First-principles data

PET-MAD-S 1.6 (machine-learned potential) predicts that Cu2NF in P-4m2, #115 (-0.8% isotropic strain within the (001) plane) has an E_strained − E_unstrained of 0.638 meV atom⁻¹ and an average in-plane stress (tensile positive) of -1.147 GPa. PBE gives HfNbC2 in P4/mmm a length of lattice vector a of 3.232 Å, a unit-cell edge length c of 4.547 Å, a mass per unit volume of 10.33 g/cm3 and a mean nearest-neighbour (NN) spacing of 2.273 Å. r2SCAN+rVV10 predicts that fergusonite YNbO4 (ε_[001] = +1.5%, uniaxial) has an orientationally averaged effective hole mass (harmonic average) of 1.735 m0. MACE-MPA-0+D3(BJ) (machine-learned potential) predicts that ZnLa2O4 in I4/mmm, #139 has a single-crystal elastic constant C44 of 47.65 GPa, a ν_H of 0.318, an aggregate compressional wave velocity V_P of 5.659 km/s, a polycrystalline shear wave velocity of 2.924 km/s and an elastic-constant Debye temperature T_D of 407.1 K. CHGNet 0.3.0 (machine-learned potential) predicts that CuIn2SnO6 in P-6m2, #187 (+1% isotropic strain within the (0001) plane) has an E_strained − E_unstrained of 1.641 meV atom⁻¹ and an average in-plane stress (tensile positive) of 2.141 GPa. Measurements on CuI (γ, F-43m) find a band gap of 3.1 eV (direct). LDA (VWN) predicts that CuI in P-3m1 has a computed E_g of 1.47 eV. rev-vdW-DF2 predicts that Al3B5N8 in Pmm2, #25 (at 6 GPa) has a V/N of 9.2 A^3/atom. PBEsol predicts that Li3TaNb2O9 in Cm, #8 has a mass per unit volume of 4.796 g/cm3, a mean nearest-neighbour (NN) spacing of 1.905 Å, a length of lattice vector a of 5.645 Å, a unit-cell edge length b of 16.52 Å, a unit-cell edge length c of 3.950 Å and a conventional unit-cell parameter β of 92.10 degrees.